Computed values

ordered Hf0.5Zr0.5O2 in Pc, Sc–vacancy complex (Sc_Hf–V_O), at an O site coordinated by 2 Hf and 1 Zr (mean distance 2.11 Å), magnetic moment 1 μB in charge state 0 and 0 μB in charge state -1, metastable configuration in charge state -1 by DD-r²SCAN (remark: such values missed their lab check) => relaxation energy in charge state 0, from the equilibrium geometry of charge state -1 0.94 eV, Huang-Rhys parameter for charge state 0, from the relaxed geometry of charge state -1 24, ħΩ (charge 0, 0/-1 configuration coordinate) 32 meV, relaxation energy in charge state -1, from the equilibrium geometry of charge state 0 0.85 eV, Huang-Rhys parameter for charge state -1, from the relaxed geometry of charge state 0 22, ħΩ (charge -1, 0/-1 configuration coordinate) 30 meV